According to DFT-r2SCAN, an O atom (bonded to 2 In and 1 Ga; 3.68 Å from the defect) at interstitial H (charge +1; as a hydroxyl; nearest metals Zn at 2.4 Å, In at 2.7 Å, In at 2.9 Å, Zn at 2.9 Å and In at 2.9 Å) in amorphous InGaZnO4 (remark: not checked against measurements; a learned potential made the glass; includes a lasting rearrangement of the glass; without the cell's charged background, about 0.2 eV higher per unit of positive charge; with the core hole its sign may differ) has an O 1s BE shift (initial state only) vs. mean O BE of the defect-free film of -0.46 eV and an O 1s binding energy shift in the initial-state approximation, relative to the same atom without the defect of 0.10 eV.